{"formula": "FrLuTe2", "sg": "P63/mmc", "xc": "GGA-PBEsol", "energy of formation [eV per atom]": -1.27}